| Crystal | Space group | Method | Calculated lowest direct band-gap energy E_dir [eV] |
|---|---|---|---|
| BiSb5Te9 | Cm | HSEsol | 0.377 |